Computed values

We ran DFT-r2SCAN on Ce on Ga's site in β-Ga2O3 [C2/m] (octahedral Ga site, charge +1) and found that its smallest eigenvalue of the on-site force-constant matrix of Ce is 15.9 eV/Å², its intermediate principal on-site spring constant k_mid of cerium is 22.5 eV/Å² and its on-site IFC of Ce (stiffest axis) is 27.3 eV/Å².